First-principles data

rhombohedral Cd₂HgZn₂Te₅ (cadmium mercury zinc telluride) (R3m, rhombohedral), ordered R3m structure with 20% unlike-atom pairs
functional: DFT-PBEsol
volume: 31.8 Å³/atom